We ran PBEsol on a (001) slab of Bi1 Mg6 Sn5 (No. 71) (7.2 Å film) and found that its specific surface energy is 0.59 J/m^2.

We ran LDA on a (101) slab of Mo1 Rh3 Zn2 (No. 123) (10.9 Å film) (remark: doubtful: it includes the strain energy of another functional's geometry) and found that its specific surface energy is 2.58 J/m^2.